Computed values

crystal	case	theory	remark	result
gallium zinc oxide (amorphous, 5 Ga per 1 Zn)	Ga atom (bonded to 5 O at 1.89 to 2.08 Å), sample 8, generated by quenching, no defect introduced	HSE06 on r2SCAN geometries	such values missed their lab check; a learned potential made the glass	C_Q (e²qQ/h) of ⁷¹Ga 19.3 MHz
indium gallium oxide (amorphous, 1 In per 5 Ga)	Ga atom (with a share of the trapped electrons; neighbours O at 1.89, 2.00 and 2.04 Å; nearest metal Ga at 2.83 Å; 1.51 Å from the defect) at an O vacancy (charge 0; the missing O was bonded to 4 Ga; nearest metals Ga at 1.5 Å, Ga at 2.0 Å, Ga at 2.3 Å, Ga at 2.4 Å and Ga at 3.3 Å)	HSE06 on r2SCAN geometries	such values missed their lab check; a learned potential made the glass	C_Q (e²qQ/h) of ⁷¹Ga 27.4 MHz; electric-field-gradient (EFG) asymmetry η 0.78
amorphous mixed oxide of indium, gallium and zinc in the atomic proportions 1:4:1	Ga atom (bonded to 4 O at 1.82 to 1.89 Å) (the lower in coupling of 2 such), sample 3, generated by quenching, no defect introduced	r2SCAN meta-GGA	such values missed their lab check; a learned potential made the glass	C_Q (e²qQ/h) of ⁷¹Ga -17.6 MHz; electric-field-gradient (EFG) asymmetry η 0.77
amorphous Ga<sub>2</sub>O<sub>3</sub>	Ga atom (bonded to 4 O; 3.90 Å from the defect) at an O vacancy holding one H (charge +1; as H on metal; the missing O was bonded to 3 Ga; nearest metals Ga at 1.9 Å, Ga at 2.0 Å, Ga at 2.4 Å, Ga at 2.8 Å and Ga at 3.6 Å)	HSE06 on r2SCAN geometries	such values missed their lab check; a learned potential made the glass	C_Q (e²qQ/h) of ⁷¹Ga -11.4 MHz